Simulation summary

Q: What does PBEsol on r²SCAN geometries give for K diffusing by the vacancy mechanism in RuSi (space group #221) (on Si's site, paired with a vacancy of Si) (remark: not checked against measurements; activation energies built on it missed their lab check)?
A: The migration barrier in all three dimensions is 1.72 eV and the highest saddle-point energy for solute jumps, relative to the most stable solute–vacancy pair is 1.34 eV.

Task: estimate the RPBE on r²SCAN geometries result for Be diffusing by the vacancy mechanism in WC (space group #187) (on W's site, paired with a vacancy of W) (remark: not checked against measurements; activation energies built on it missed their lab check).
Answer: migration barrier within the (001) plane 3.33 eV, E$_m$ (3D), upper bound 3.99 eV and highest saddle-point energy for solute jumps, relative to the most stable solute–vacancy pair 0.73 eV

Q: What does optB86b-vdW on r²SCAN geometries give for interstitial Ti diffusion in Pd$_2$Si (space group #189) (remark: not checked against measurements)?
A: The migration barrier E$_m$ (∥ [001]) is 2.45 eV, the E$_m$ (3D), upper bound is 3.51 eV and the highest saddle-point energy along the Ti diffusion path relative to bulk Ti is 2.57 eV.

Q: What does r2SCAN give for interstitial Na diffusion in Ti$_2$AlN (space group #194) (remark: not checked against measurements)?
A: The migration barrier within the (001) plane is 0.37 eV, the E$_m$ (3D), upper bound is 6.43 eV and the highest saddle-point energy along the Na diffusion path relative to bulk Na is 5.21 eV.

Q: What does PBEsol give for diffusion of the pair of substitutional S and a vacancy on Si sites in bulk fluorite CoSi2 (remark: not checked against measurements)?
A: The migration energy is 1.86 eV.

Task: estimate the optB86b-vdW on r²SCAN geometries result for Sc migration by the vacancy mechanism in TiB2 (space group P6/mmm) (on Ti's site, paired with a vacancy of Ti) (remark: not checked against measurements; activation energies built on it missed their lab check).
Answer: migration barrier within the (001) plane 5.93 eV, E$_m$ (3D), upper bound 9.26 eV and highest saddle-point energy for solute jumps, relative to the most stable solute–vacancy pair 5.17 eV

Q: What does r2SCAN give for diffusion of the interstitial N along the Σ3 (112)[1-10] symmetric tilt grain boundary in L12 Al3Sc (remark: not checked against measurements)?
A: The [1$\bar{1}$0] migration barrier is 1.29 eV, the [11$\bar{1}$] migration barrier is 1.71 eV, the minimum migration barrier over directions, relative to the bulk value is 0.23 eV and the migration barrier in the easiest direction minus the bulk's, plus the segregation energy is -0.75 eV.

Q: What does PBEsol on r²SCAN geometries give for Sn migration by the vacancy mechanism in TiSi2 (space group Cmcm) (on Si's site, paired with a vacancy of Si, axes a < c < b) (remark: not checked against measurements; activation energies built on it missed their lab check)?
A: The migration barrier E$_m$ (∥ [100]) is 0.81 eV, the in-plane (010) migration barrier, upper bound is 0.83 eV, the E$_m$ (3D), upper bound is 2.36 eV and the highest saddle-point energy for solute jumps, relative to the most stable solute–vacancy pair is 0.36 eV.